reaction Al(CH3CH(CH2)CH3)3* → Al(CH3CH(CH2)CH3)2* + CH3CH(CH2)CH3* on Al/Ni-terminated NiAl(110) precovered with 1.8 CH3CH(CH2)CH3 per nm², 1.64 nm² of surface per periodic cell by optB88-vdW//rev-vdW-DF2 (remark: the same calculation in rev-vdW-DF2 missed its lab check on clean surfaces' barriers; an adsorbed state may be short-lived) → activation barrier from the adsorbed reactant 0.27 eV
surface reaction Ir(CH₂CHCH₂)(CO)₃_ads → Ir(CO)₃_ads + CH₂CHCH₂_ads on Ir(211) with a H precoverage of 5.5 × 10¹⁴ atoms/cm², 1.82 nm² of surface per periodic cell by RPBE//rev-vdW-DF2 (remark: an adsorbed state may be short-lived; it may split as it lands; the barrier may be far too high, as the path may not begin at the reactant's lowest pose) → activation barrier from the adsorbed reactant 0.86 eV
the reaction Al(CH3CH(CH2)CH3)2(Cp)* → Al(CH3CH(CH2)CH3)2* + (Cp)* on Al/Ir-terminated IrAl(110) by r2SCAN+rVV10//rev-vdW-DF2 (remark: the same calculation in rev-vdW-DF2 missed its lab check; an adsorbate's ring lies on the surface, and has nearly left its metal) → activation barrier from the adsorbed reactant 0.55 eV
the reaction NH3* → NH2* + H* on Ru(10-15) precovered with 2.4 Me-amd per nm², 1.69 nm² cell, Me-amd: N,N'-dimethylacetamidinate by rev-vdW-DF2 (remark: this method missed its lab check on clean surfaces' barriers) → activation barrier from the adsorbed reactant 1.13 eV, reverse activation barrier from the separately adsorbed products 1.58 eV
surface reaction CH₃CH₂CH(a) → CH₃CH₂C(a) + H(a) on the Si termination of HfSi(210) (unit cell axes b < c < a) by rev-vdW-DF2 (remark: this method missed its lab check) → activation barrier from the adsorbed reactant 1.06 eV
reaction Al(N(CH3)2)(MeCp)* → Al(N(CH3)2)* + (MeCp)* on Al-terminated D023-ZrAl3(110) by r2SCAN+rVV10//rev-vdW-DF2 (remark: the same calculation in rev-vdW-DF2 missed its lab check) → activation barrier from the adsorbed reactant 0.70 eV
reaction MoCp(CO)2(NO)* → MoCp(CO)(NO)* + CO* on Mo(110) precovered with 6.8 O per nm², 1.75 nm² of surface per periodic cell by RPBE//rev-vdW-DF2 (remark: an adsorbed state may be short-lived; the barrier may be too high, as the path starts above the reactants' lowest state) → activation barrier from the adsorbed reactant 1.07 eV
surface reaction Rh(CH₂CHCH₂)₃_ads → Rh(CH₂CHCH₂)₂(CH₂CHCH)_ads + H_ads on single-crystal Rh(100) by RPBE//rev-vdW-DF2 (remark: a bond is so stretched that an adsorbate may be little more than its pieces; it probably has a faster way to split) → activation barrier from the adsorbed reactant 0.27 eV